DFT results

crystal, symmetry, functional, remark, mixing energy relative to WN and VN in the P-6m2 structure [meV atom⁻¹]
VW2N3, P-62c, vdW-DF-cx, doubtful: it includes the strain energy of another functional's geometry, -78.35